| Crystal | Symmetry | Case | Theory | d_Si–O (2 nearest O) [Å] | Spring constant along the Si–O axis for each of the 2 nearest O atoms [eV/Å²] | 3rd to 4th shortest Si–O interatomic distance [Å] | Si–O bond-stretching force constant k (3rd–4th closest O atoms) [eV/Å²] |
|---|---|---|---|---|---|---|---|
| bixbyite In2O3 | No. 206 | Si interstitial (Si(i)), charge +4 | HSE | 1.62 | 27.1 | 1.64 | 22.7 |